First-principles data

compound & symmetry & theory & remark & ΔH$_f$ [eV atom⁻¹] & experiment \\
\hline
monoclinic Sn$_3$Sb$_6$Te$_{11}$Se & Cm & rev-vdW-DF2 & - & -0.2 & - \\
orthorhombic Sr$_2$CaGa$_2$Ge$_2$ & Immm & r2SCAN-L & doubtful: it includes the strain energy of another functional's geometry & -0.6 & - \\
Ti7Nb3 & C2/m & BEEF-vdW & doubtful: it includes the strain energy of another functional's geometry & 0.1 & - \\
orthorhombic Rb$_2$CdPb & Cmcm & DFT-r2SCAN & - & -0.3 & - \\
Ni2CuAuTe8 & C2/m & DFT-PBEsol & - & -0.2 & - \\
orthorhombic Ta$_2$WGe$_6$ & C222 & DFT-HSE06 & doubtful: it includes the strain energy of another functional's geometry & -0.1 & - \\
columbite titanium(IV) oxide & - & SCAN & doubtful: it includes the strain energy of another functional's geometry & -3.4 & TiO2 (rutile, P42/mnm): formation enthalpy -944.75 kJ/mol (298 K, internally consistent dataset, optimised value) \\
monoclinic Ag$_8$Zn$_2$Ga & C2/m & SOGGA & doubtful: it includes the strain energy of another functional's geometry & 0.0 & - \\